First-principles data

Task: estimate the r2SCAN+rVV10 result for a polar tetragonal (P4mm) PbZr$_{0.5}$Ti$_{0.5}$O$_3$(001) slab between the (001) faces of two short-circuited iridium electrodes (17 cation planes thick, ending in (Zr,Ti)O2, ordered alloy, fcc Ir strained to fit the film, abrupt single-domain model, at the interface that the polarization points away from) (remark: not checked against measurements).
Answer: areal density of contacts between titanium in the film and iridium in the electrode 12.6 per nm², shortest Ti(film)–Ir(electrode) distance 3.10 Å and mean interfacial bond length between film Ti and electrode Ir 3.10 Å